r2SCAN+rVV10 run on Pca2₁ Hf0.5Zr0.5O2 with 6.25% Lu on cation sites, compensated by vacancies on 1.56% of O sites, clamped to the polar phase's (001) plane at -2% biaxial strain, in its own lowest orientation, one quasi-random Hf15Zr15Lu2O63 cell finished: mean Bader charge on Lu atoms = 2.20 e, mean Bader charge on Hf atoms = 2.73 e, mean Bader charge on Zr atoms = 2.68 e, mean Bader charge on O atoms = -1.36 e